Computed values

Formula & Symmetry & Functional & Result \\
\hline
Ga5P2AsSb2 & R3m & PBEsol & G_Hill 36.61 GPa; Hill-averaged Young's modulus 92.27 GPa; elastic stiffness coefficient c11 115.7 GPa; elastic stiffness coefficient c12 42.45 GPa; elastic stiffness coefficient c13 31.77 GPa; elastic stiffness coefficient c33 134.1 GPa \\
Hf4N4AtBr3 & Fmm2 & PET-MAD-S 1.6+D3(BJ) (machine-learned potential) & G_Hill 25.99 GPa; Hill-averaged Young's modulus 63.71 GPa; max. Γ phonon freq. (computed cell) 759.4 cm^-1; mixing enthalpy with respect to Pmmn HfNAt and Pmmn HfNBr 0.500 meV/atom; isotropic Poisson ratio (VRH) 0.226 \\